* amorphous HfO2 with 6.7 F per nm², C atom (bonded to 3 H and Al; C-Al 1.99 Å) of intact adsorbed AlMe3, coverage 0.84 per nm²: HSE06 ΔSCF on r2SCAN+rVV10 geometries (remark: its lab check passed, but had no case like this; one small patch, and a learned potential made the glass; the surface is metastable, as it has a lower form) C 1s binding energy (referenced to the vacuum level of the adsorbate-free surface, calibrated to one measured line) 288.79 eV
* α-cristobalite SiO2(101) at a hydroxyl coverage of 4.9 nm⁻² (one OH per silanol Si), reaction O-H* + BCl3 + NH3 → O-BCl2* + NH3·HCl (first ligand exchange), computational cell spanning 1.63 nm^2: rev-vdW-DF2//r2SCAN+rVV10 (remark: not checked against measurements) pre-reaction co-adsorption energy of both molecules, negative if bound -1.33 eV, reaction energy from isolated reactants to adsorbed products (before desorption) -2.18 eV